DFT results

Crystal  Case  Method  Remark  Result
otherwise H-covered Ge(001) with a (2×1) reconstruction  reaction SnH3* + H* → SnH2* + H2(g) (elimination from an adsorbed fragment; the group's H leaves with the other site's H) at neighbouring atoms of two dimers in one row (Ge-SnH3 and Ge-H), 2.56 nm² supercell  HSE06-D3(BJ)//r2SCAN+rVV10 with a ωB97M-V cluster correction  not checked against measurements  E_rxn to fully separated products 0.65 eV; ΔE(ads. products), pre-desorption reaction energy 0.57 eV; ΔE_des of the gaseous product 0.08 eV
the reaction Al(iPr-amd)(C2H5)2* → Al(C2H5)2* + iPr-amd* on Al/Cu-terminated η2-CuAl(001) (axes b < c < a)  iPr-amd: N,N'-diisopropylacetamidinate  optB88-vdW//rev-vdW-DF2  this method puts whole depositions too far uphill  surface reaction energy ΔE, each adsorbate in its own cell -0.43 eV
SiHI₃* → SiI₃* + H* on the Mo/Si-terminated (110) surface of tetragonal MoSi₂  -  optB88-vdW//rev-vdW-DF2  not checked against measurements  surface reaction energy ΔE, each adsorbate in its own cell -0.04 eV
OH/H-terminated Si(100)-(2×1) (one of each per dimer, all OH on the same side of the dimer row)  reaction O-H* + O-SiH3* → (O)2SiH2* + H2 (later ligand exchange; following O-H* + SiH3(NiPr2) → O-SiH3* + HNiPr2; the grafted Si is bonded to one O of the surface), cell area 1.18 nm²  rev-vdW-DF2//r2SCAN+rVV10  not checked against measurements; may be largely strain  energy of the separated products relative to the initial state -0.60 eV; ΔE to the adsorbed products (before desorption) -0.65 eV; energy required to desorb the gaseous product 0.05 eV
F-transfer step from adsorbed CF₄ to the Rh(100) surface, CF₄* → CF₃* + F*  -  r2SCAN+rVV10//rev-vdW-DF2  not checked against measurements  surface reaction energy ΔE, each adsorbate in its own cell -0.64 eV
reaction CH3OH* → CH3* + OH* on Ir(111) precovered with 1.9 hfac per nm²  1.61 nm² cell, hfac: hexafluoroacetylacetonate  r2SCAN+rVV10//rev-vdW-DF2  not checked against measurements; the layer rearranges into a higher form than its reference, and a lower one may exist  surface reaction energy ΔE, each adsorbate in its own cell 0.20 eV
Si₀.₅Ge₀.₅(100)-2×1 capped with one F per dimer atom  etch step F(g) → F (on its neighbour Si), with none of the surface's bonds parted, though Ge-Si is stretched to 3.0 Å (the first reaction of F• near the Si-Si back bond of (*GeF)(*Si)2SiF), near the site: one Si atom starts bonded to Si at 2.35, Ge at 2.39, Ge at 2.40, Ge at 2.40 Å, 1.22 nm² cell  HSE06-D3(BJ)//r2SCAN+rVV10  not checked against measurements; its electronic state is in doubt; one random arrangement of the alloy  product energy with respect to the separated reactants -3.20 eV
reaction Ru(dmbd)(CO)2* → Ru(CO)2* + dmbd* on Al/Ru-terminated RuAl(110)  dmbd: 2,3-dimethylbutadiene  r2SCAN+rVV10//rev-vdW-DF2  this method puts whole depositions too far uphill; the slab's lower magnetic state isn't used  surface reaction energy ΔE, each adsorbate in its own cell -0.11 eV
pristine IrO₂(110) surface  etch step *Ir + *OH + HBr(g) → *Ir-Br + H2O(g) (HBr turning OH into H2O; once the site has reacted with 1 HBr), 1.20 nm² supercell  r2SCAN+rVV10  not checked against measurements  E_rxn, isolated reactants to isolated products 0.61 eV; reaction energy from the separated reactants to the separated products, at the best site found -0.40 eV; energy change from the separated reactants to the products as adsorbed, desorption not included -2.05 eV
the reaction Ni(CH3C(O)CHC(CH2)O)* → Ni* + CH3C(O)CHC(CH2)O* on Ni/Si-terminated NiSi(010) (axes b < a < c)  -  rev-vdW-DF2  this method puts whole depositions too far uphill  surface reaction energy ΔE, each adsorbate in its own cell -0.89 eV
reaction HI* → H* + I* on Ni-terminated δ-Ni2Si(100) (axes b < a < c) precovered with 6.7 I per nm²  supercell area of 1.05 nm²  optB88-vdW//rev-vdW-DF2  not checked against measurements  surface reaction energy ΔE, each adsorbate in its own cell -0.53 eV
PH(a) → H(a) + P(a) dissociation step on the Al-terminated NiAl(100) facet  -  RPBE//rev-vdW-DF2  not checked against measurements  surface reaction energy ΔE, each adsorbate in its own cell -0.60 eV
loss of one H atom from adsorbed CH₃NHC to the Co/Si-terminated CoSi₂(110) surface, leaving CH₂NHC* and H*  -  RPBE//rev-vdW-DF2  not checked against measurements  surface reaction energy ΔE, each adsorbate in its own cell 0.57 eV
clean GaSb(110)  etch step Cl2(g) → Cl (on 1 Ga) + Cl (on 1 Sb) (Cl2 breaking its Cl-Cl bond), cell area 1.58 nm²  r2SCAN+rVV10  not checked against measurements  energy of reaction (infinitely separated reactants to product) -3.25 eV
reaction N2H4* → 2 NH2* on Mo(110) precovered with 1.1 PhMe per nm²  supercell area of 1.75 nm²  rev-vdW-DF2  not checked against measurements  surface reaction energy ΔE, each adsorbate in its own cell -2.69 eV
the reaction CH3CH2CH3* → CH3CH2CH2* + H* on Al/Cu-terminated θ-CuAl2(101)  -  rev-vdW-DF2  not checked against measurements  surface reaction energy ΔE, each adsorbate in its own cell 0.19 eV
H-transfer step from adsorbed CH₃CHCHC to the Co(0001) surface, CH₃CHCHC* → CH₂CHCHC* + H*  -  r2SCAN+rVV10//rev-vdW-DF2  not checked against measurements  surface reaction energy ΔE, each adsorbate in its own cell -0.16 eV
amorphous GeSe2  reaction Ge-Se + NH3 → Ge-NH2 + H-Se of one molecule with one Ge-Se bond, at one 2.4 Å bond picked for a low transition state, with the attacked Ge bonded to 4 Se, and the leaving Se to 2 Ge at an angle of 79° to the bond  r2SCAN on r2SCAN+rVV10 geometries  the same calculation in r2SCAN+rVV10 missed its lab check on reaction energies; a learned potential made the glass  energy of the product minus that of the free molecule plus the empty glass 0.39 eV
H loss from Si₃H₈* to form SiH₃SiH₂SiH₂* and H* on the Si-terminated (111) facet of C54-type TiSi₂ already bearing 5.9 I adatoms per nm²  supercell area of 1.36 nm²  rev-vdW-DF2  not checked against measurements; it may split as it lands; the surface itself rearranges; an adsorbed state may be short-lived; the layer has a lower arrangement that the search missed  surface reaction energy ΔE, each adsorbate in its own cell -0.47 eV
amorphous silicon oxycarbide with 9% C and no H (modelled as Si42C10O64)  reaction Si-C + HBr → Si-Br + H-C of one molecule with one Si-C bond, mean over 3 typical bonds  r2SCAN+rVV10  this method missed its lab check on reaction energies; the glass is a bond-switching model  energy of the product minus that of the free molecule plus the empty glass 1.16 eV
bare Pt(111)  reaction Me* + H* → CH4 (ligand's removal by adsorbed hydrogen; following CH4 → Me* + H*), 1.07 nm² cell  rev-vdW-DF2//r2SCAN+rVV10  not checked against measurements; its electronic state is in doubt  E_rxn to fully separated products 0.23 eV; ΔE(ads. products), pre-desorption reaction energy 0.08 eV; ΔE_des of the gaseous product 0.14 eV
HCOOH* → COOH* + H* on Ru(0001) precovered with 0.6 cymene nm⁻²  1.59 nm² cell, cymene: p-cymene  r2SCAN+rVV10//rev-vdW-DF2  not checked against measurements  surface reaction energy ΔE, each adsorbate in its own cell -0.97 eV
amorphous-phase Zr₂Al₂O₇  reaction Al-O + HCl → Al-Cl + H-O of one molecule with one Al-O bond, for a representative 1.81 Å bond between the Al under attack (bound to 5 O) and the leaving-group O (bound to 1 Al and 2 Zr, at 101° and 125° to the bond)  r2SCAN+rVV10  this method missed its lab check on reaction energies; a learned potential made the glass; other bonds change too; the search is unsure in glasses with a metal; the molecule falls apart with no barrier; the attacked bond doesn't fully break  energy of the product minus that of the free molecule plus the empty glass 1.60 eV
reaction Ni(Me-amd)2* → Ni(CH3NC(CH3)NCH2)(Me-amd)* + H* on Al-terminated Ni2Al3(10-11)  Me-amd: N,N'-dimethylacetamidinate  r2SCAN+rVV10//rev-vdW-DF2  this method puts whole depositions too far uphill  surface reaction energy ΔE, each adsorbate in its own cell -0.62 eV
GaF3(01-12) at its fivefold site  ligand transfer F* + SiCl(CH3)3 → Cl* + SiF(CH3)3, which hands Cl to a top Ga atom (originally bonded to 5 F), 2.01 nm² cell  HSE06-D3(BJ)//r2SCAN+rVV10  not checked against measurements; the ligand ends on another atom  reaction energy from the most strongly bound state found to the separated products 1.45 eV
bare monoclinic ZrO2(-111)  ligand transfer O* + TiF4 → O-TiF3* + F*, which hands F to a top Zr atom (originally bonded to 6 O), 1.33 nm² cell  ωB97M-V//r2SCAN+rVV10  not checked against measurements; the ligand ends on another atom  energy of reaction at the most stable site found, referenced to the separated reactants -3.19 eV
rutile SnO₂(110), hydroxylated with 4.7 terminal OH/nm² and 4.7 bridging OH/nm²  reaction O-H* + InMe2(dmp) → O-InMe(dmp)* + CH4 (first ligand exchange; dmp = 3-dimethylaminopropyl), 1.29 nm² supercell  HSE06-D3(BJ)//r2SCAN+rVV10  not checked against measurements; other bonds change too; sensitive to the slab's thickness  energy of reaction between isolated reactants and isolated products -1.95 eV; E_rxn with the gaseous product still adsorbed, relative to the separated reactants -2.19 eV; ΔE_des of the gaseous product 0.25 eV
reaction ZrCpCl3* → ZrCl3* + (Cp)* on Al-terminated D023-ZrAl3(110)  -  rev-vdW-DF2  this method puts whole depositions too far uphill  surface reaction energy ΔE, each adsorbate in its own cell 0.48 eV
SiHBr* scission to SiBr* + H* on Si-terminated ZrSi₂ (021) (axis convention c < a < b)  -  r2SCAN+rVV10//rev-vdW-DF2  not checked against measurements  surface reaction energy ΔE, each adsorbate in its own cell -0.66 eV
the reaction HfH(NH2)* → Hf(NH2)* + H* on Hf/N-terminated HfN(100)  -  rev-vdW-DF2  this method puts whole depositions too far uphill  surface reaction energy ΔE, each adsorbate in its own cell 0.99 eV
α-cristobalite SiO2(101) with 4.9 single silanols per nm²  reaction O-AlMe(OiPr)* + NH3 → O-AlMe(NH2)* + iPrOH (co-reactant's ligand exchange; following O-H* + AlMe2(OiPr) → O-AlMe(OiPr)* + CH4; the grafted Al is bonded to one O and one OH of the surface), 1.63 nm² cell  HSE06-D3(BJ)//r2SCAN+rVV10  not checked against measurements  reaction energy from separated reactants to separated products at the most favorable site found 0.79 eV; net energy change for adsorption plus surface reaction, starting from separated reactants and excluding product desorption -0.24 eV
loss of one H atom from adsorbed CH₃OH to the Si/Ti-terminated Ti₅Si₃(0001) surface, leaving CH₂OH* and H*  -  RPBE//rev-vdW-DF2  not checked against measurements; the program warned about an electronic state  surface reaction energy ΔE, each adsorbate in its own cell -1.30 eV